| crystal | symmetry | functional | remark | mean electron mass [electron masses] |
|---|---|---|---|---|
| CsNa2ScCl6 | R3 | HISS | doubtful | 6.72 |
| LiZn2AlSe4 | I-42m | r²SCAN | - | 0.19 |